When tetragonal AlPt3 in P4/mbm, tetragonal (structure optimized with r2SCAN) is calculated with r²SCAN + Boltzmann transport with a constant mean free path (remark: not checked against measurements), the transverse orbital magnetoresistance ratio averaged over three axes for field times mean free path of 100 T nm is 2.9 %, the transverse orbital magnetoresistance ratio averaged over three axes for field times mean free path of 1000 T nm is 58 %, the longitudinal orbital magnetoresistance Δρ/ρ at Bℓ = 100 T nm, averaged over three axes is 1.5 % and the longitudinal orbital magnetoresistance Δρ/ρ at Bℓ = 1000 T nm, averaged over three axes is 23 %.
We ran r²SCAN+rVV10 on the band of the bend of OH bonded to Si (mixed with the bend of OH bonded to Hf and Si; Si-O stretch of OH bonded to Si; the 2nd highest in wavenumber of 3 such; one mode per cell) at the reacting site after the step O-H* + Hf(OMe)4 → O-Hf(OMe)3* + MeOH on OH-terminated α-cristobalite SiO2(101) with 4.9 single Si-OH groups per nm² (cell covering 1.6 square nanometres) (remark: the product may have lower forms) and found that its band composition (share of the assigned motion) is 29 %.
When the reaction MoO2Br2 → MoO2Br2* (between the inhibitors) at a full inhibitor layer of bis(dimethylamino)dimethylsilane (bound by SiMe2(NMe2)2 → SiC6H17N2* + ½ H2; 2.0 per nm²) on bare Mo(110) (1.54 nm² cell, gas at 10 Pa) is calculated with transition-state theory on rev-vdW-DF2//r²SCAN+rVV10 (remark: not checked against measurements; from a constrained structure, not a true saddle; the adsorbed precursor is ionized, so this holds only at about one per cell; the inhibitors move aside, over an unknown barrier; the top may be a constrained point on the way into the layer; with estimated vibrations), the log10 k_fwd (k_fwd in s⁻¹, adsorbed reactant) at 400 °C is 9.6.
When F on the O site in anatase (titanium dioxide) is calculated with HSE06 (remark: a further charge may be stable; this method missed its lab check), the most positive stable charge state is 1 e and the q_min (lowest stable charge state) is 0.00 e.
When Be on C's site in 4H-SiC in P63mc (on the quasi-cubic site of C, net spin 0 μB at charge +2 and 1 μB at charge +1, in a metastable form at charge +1) is calculated with HSE06 (remark: it has rearranged away from the named sites; one charge is never the lowest (negative U); from an extrapolated curve; such barriers missed their lab check, and real ones can be far lower), the classical activation energy for electron capture at charge +2, from the CC diagram is 1.08 eV.
When the reaction O-[C3H9Si]* + Mo(NtBu)2(NMe2)2 → O-Mo(NtBu)2(NMe2)* + [C3H9Si]NMe2 (Mo(NtBu)2(NMe2)2 = bis(tert-butylimido)bis(dimethylamido)molybdenum) at a full inhibitor layer of (dimethylamino)trimethylsilane (bound by SiMe3(NMe2) + H* → SiC3H9* + C2H7N; 2.7 per nm²) on non-crystalline Al2O3 with 7.2 surface OH groups per square nanometer (cell footprint 1.11 nm²) is calculated with HSE06-D3(BJ)//r²SCAN+rVV10 (remark: not checked against measurements; one patch of a glass that a learned potential made; the slab has a lower form), the ETS relative to the separated reactants is 1.42 eV, the reaction energy to the adsorbed products, relative to the separated reactants is 0.57 eV and the net reaction energy with reactants and products at infinite separation is 0.81 eV.
When a Ga atom (bonded to 4 O; 3.08 Å from the defect) at an O vacancy holding one H (charge +1; as H on metal; the missing O was bonded to 1 In and 2 Zn; nearest metals Zn at 1.8 Å, In at 2.2 Å, Zn at 2.9 Å, Ga at 3.1 Å and Ga at 3.2 Å) in amorphous InGaZnO4 of low density (5.24 g/cm³) is calculated with HSE06 on r²SCAN geometries (remark: such values missed their lab check; a learned potential made the glass), the ⁷¹Ga QCC (C_Q) is 13.7 MHz.
We ran BEEF-vdW on rescaled rev-vdW-DF2 geometries on O in place of one Ta atom 0.9 Å below the N-terminated ε-TaN(10-11) surface (O relaxes off the site) (remark: the same calculation in rev-vdW-DF2 missed its lab check on pure metals; a host atom moved far off its site; metastable, as the impurity lies over 1 eV lower away from the site; reference state: metastable, as the impurity lies over 1 eV lower away from the site) and found that its segregation energy relative to the equivalent site 3.3 Å below the surface (negative if this site is favored) is -1.95 eV.
When CH2N(C)CH2 adsorbed on δ-Ni2Si(100) (b < a < c setting) with Ni termination is calculated with r²SCAN+rVV10//rev-vdW-DF2 (remark: the same calculation in rev-vdW-DF2 missed its lab check), the energy of formation from CH4(g), NH3(g) and H2(g) is 4.91 eV.
When a Ga atom (neighbours O at 1.86, 1.87 and 1.94 Å; H at 2.19 Å; nearest metal Zn at 2.72 Å; 1.88 Å from the defect) with the most spin in its sphere at an O vacancy holding one H (charge 0; as H on metal; the missing O was bonded to 2 In and 1 Ga; nearest metals Zn at 1.7 Å, Ga at 1.9 Å, In at 2.4 Å, In at 2.5 Å and In at 3.8 Å) in amorphous In-Ga-Zn oxide (In:Ga:Zn = 1:2:1) is calculated with HSE06 on r²SCAN geometries (remark: a learned potential made the glass; it may ionize in a larger cell; this form is never the stable one in HSE06), the l = 0 component of the spin population in the atom's PAW augmentation sphere is 0.132 electrons, the p spin population ρp inside the atom's PAW sphere is 0.093 electrons and the l = 2 spin population in the atom's PAW augmentation sphere is 0.006 electrons.
We ran B2GP-PLYP-D3(BJ)//ωB97X-D3(BJ) on the gas-phase ion-pair dissociation e⁻ + FeH2 → FeH⁺ + H⁻ + e⁻ (remark: not checked against measurements) and found that its reaction threshold energy from thermochemistry at 0 K is 9.76 eV.
We ran HSE06 on Ge on the Si site next to a missing Si atom in beta-silicon nitride (most stable configuration of each charge state) (remark: not checked against measurements) and found that its V_rel (q = -1, EF = VBM) is 2.3 Å³ and its ΔV_rel (q = -1, EF = EC) is 0.1 Å³.
We ran RPBE//rev-vdW-DF2 on SiBr2Cl2 adsorbate on the silicon-terminated (112) face of tetragonal-phase MoSi2 (remark: the same calculation in rev-vdW-DF2 missed its lab check) and found that its chemisorption or physisorption energy (negative if bound) is 0.23 eV and its energy of formation from HCl(g), SiH4(g), HBr(g) and H2(g) is -2.45 eV.
When C on O's site in monoclinic HfO2 in P21/c (on the O site with 3 Hf neighbours at a mean 2.08 Å, net spin 1 μB at charge +1 and 0 μB at charge 0, in a metastable form at charge 0) is calculated with r2SCAN (remark: it has rearranged away from the named sites; one charge is never the lowest (negative U); the carrier changes its orbital on the way; the host also self-traps holes; such barriers missed their lab check, and real ones can be far lower), the Marcus barrier height for hole trapping at the defect with charge 0 is 0.32 eV.
When the aqueous cleavage of the Si-O bond of SiF3-OSiH3 (a cluster model of SiO2) by acid hydrolysis with H3O⁺ (3 further explicit waters, etchant at 1 mol/L, associative path) is calculated with DLPNO-CCSD(T)/CBS//B3LYP-D4 plus ωB97M-V/SMD solvation (remark: this method missed its lab check; probably too high, as the hydronium must stay beside the bond), the relative Gibbs energy of intermediate 3 (adduct, 25 °C, separated reactants = 0) is 68.2 kJ mol⁻¹, the free energy of the Si–O bond-breaking transition state TS4 relative to the isolated reactants at 25 °C is 72.5 kJ mol⁻¹ and the relative Gibbs energy of the post-reaction complex (25 °C, separated reactants as zero) is 60.8 kJ mol⁻¹.
We ran HSE06 + transition-state theory with a kT/h prefactor on a Si dangling bond back-bonded to three Si atoms near the interface of a Si(001)/SiO2/HfO2 stack (0.4 Å into the Si from interface 1, the upper (001) face of Si against SiO2, total charge 0, reaction: Si-H → bare Si + H in a nearby bond) (remark: one path at one site in one model; the products have a lower arrangement; this method missed its lab check) and found that its zero-point-corrected log10 of the reverse reaction rate in s⁻¹ at 125 °C is 4.9 and its zero-point-corrected log10 of the reverse reaction rate in s⁻¹ at 400 °C is 8.4.
When a free-standing Hf0.5Zr0.5O2 slab (parent phase: tetragonal P42/nmc, orientation: (101), cation layers: 3) (orientation given in the axes of a 3.6 × 3.6 × 5.2 Å cell, Hf planes alternating with Zr planes, 4 H2O per surface, in-plane cell area 45 Å²) is calculated with r²SCAN+rVV10 (remark: not checked against measurements; it may have no barrier to the lower form; sensitive to the arrangement of H; only metastable), the avg. O bond length (O CN = 3, higher-E_vac side) is 2.07 Å, the Bader charge averaged over O atoms bound to 3 cations on the face of higher vacuum level is -1.29 e, the avg. O bond length (O CN = 4, higher-E_vac side) is 2.24 Å, the Bader charge averaged over O atoms bound to 4 cations on the face of higher vacuum level is -1.33 e, the mean bond distance of OH attached to 1 cation on the side with the higher vacuum level is 2.13 Å and the mean QTAIM charge of OH bonded to 1 cation at the surface with the higher vacuum energy level is -0.70 e.
When the reaction of adsorbed Al(CH3)3Cl with adsorbed Cu to form adsorbed Al(CH3)2Cl and adsorbed Cu(CH3) on the Al-terminated (001) surface of θ-phase CuAl2 is calculated with harmonic transition-state theory on rev-vdW-DF2 (remark: this method missed its lab check on barriers; the surface itself rearranges; the saddle is only one stage's, and another may be higher; DFT didn't follow the whole path), the log10 of the forward rate constant in s⁻¹ at 200 °C, per site at unit coverages is 10.0, the log10 of the forward rate constant in s⁻¹ at 300 °C, per site at unit coverages is 10.6 and the log10 of the forward rate constant in s⁻¹ at 400 °C, per site at unit coverages is 11.0.
We ran ωB97M-V/SMD//B3LYP-D4 on the third intermediate in the aqueous cleavage of the Hf-O bond of HfF3-OSi(OH)3 (a cluster model of a silicate of Hf) by H3PO4 (3 further explicit waters, etchant at 1 mol/L, a path on which the metal first binds the new group; at this point: with the bond whole and a new group other than water on the metal) and found that its Wiberg bond order (WBO) of the hafnium–oxygen bond to the leaving group is 0.33, its IAO partial charge of the central Hf is 1.88 e and its IAO-derived partial atomic charge on the O being displaced is -0.87 e.
We ran rev-vdW-DF2 on RuO(OH) adsorbed on Ru(10-11) and found that its shortest bond from adsorbate Ru to surface Ru is 2.45 Å, its d(O_ads–Ru_surf), shortest is 2.03 Å, its longest ruthenium-oxygen bond length in the adsorbate is 2.07 Å and its O-H bond length of the adsorbed species is 0.98 Å.
We ran PBE0-D3(BJ) on the gas-phase reaction AsMe2(NMe2) → AsMe2 + NMe2 (remark: not checked against measurements) and found that its bond strength as the dissociation enthalpy at T = 298 K is 227.5 kJ mol⁻¹ and its reaction entropy at 298 K and 1 bar is 187 J/(mol K).
We ran PBEsol ΔSCF on r²SCAN+rVV10 geometries on a surface Ir atom (bonded to 9 Ir, and to Cl of the adsorbate; level with the adsorbate-free surface's top heavy atom; one of 3 alike) beside the adsorbed product of the step AlCl3 → AlCl2* + Cl* on uncovered (111) face of iridium (surface concentration Γ = 0.98 nm⁻²) (remark: its lab check passed, but had no case like this; the product may have lower forms) and found that its Ir 4f7/2 binding energy (referenced to the Fermi level, calibrated to one measured line) is 60.45 eV and its Ir 4f7/2 BE shift from the substrate signal is -0.36 eV.
We ran ωB97M-V//ωB97X-D3(BJ) on the gas-phase dissociation CF3C≡CF⁺ → CF3 + C2F⁺ (parent molecule: tetrafluoropropyne) (remark: not checked against measurements) and found that its D(0 K) is 4.91 eV.
We ran optB88-vdW//r²SCAN+rVV10 on the reaction [C6H5N]H* + HfCl4 → [C6H5N]HfCl3* + HCl at a full inhibitor layer of aniline (bound by aniline + OH* → C6H6N* + H2O; 2.3 per nm²) on hydroxylated (-111) surface of monoclinic ZrO2, with 4.5 bridging OH groups per nm² (cell footprint 1.33 nm²) (remark: not checked against measurements; a higher saddle may lie on the way; from a constrained structure, not a true saddle; the true top may be higher) and found that its ETS relative to the separated reactants is -0.35 eV and its activation energy from the adsorbed state is 1.12 eV.